Computed values

Crystal, System, Functional, TS distance between the I and H atoms that become bonded [Å], d(Ge–H) at the TS (bond cleaved) [Å], d(Ge–I) at the TS (bond cleaved) [Å], Lower limit of the transition-state imaginary frequency [cm^-1]
H-terminated Ge(110) except at the reaction site, "reaction I* + H* → HI(g) (recombinative desorption) at two bonded surface atoms (Ge-I and Ge-H), 1.36 nm² simulation cell", r2SCAN+rVV10, 1.67, 2.55, 2.96, 89